Calculated properties

Within r²SCAN, a neutral missing manganese atom in Mn₅Ge₃ (P6₃/mcm) (4d site at (1/3, 2/3, 0), Mn-rich limit) is found to have a formation energy of 0.8 eV.